the aqueous cleavage of the Ga-O bond of [Ga(OH)3-OSi(OH)3]⁻ (a cluster model of a silicate of Ga) by HF2⁻, 3 further explicit waters, etchant at 1 mol/L, a path on which the metal first binds the new group
functional: ωB97M-V/C-PCM//B3LYP-D4
remark: this method missed its lab check; continuum solvation is poor at so high a charge; the metal has fewer neighbors than in many solids, so may react far more easily than its film; the metal may hold too few waters; ωB97M-V's barriers on metals are below measured ones; forms with a further bridge, which can be much lower, were left out
Δ‡G at 25 °C (greatest increase from the reactants or any preceding local minimum): 39.3 kJ mol⁻¹
per-bond log10 TST rate (rate in s⁻¹) for 1 M etchant at T = 25 °C: 5.9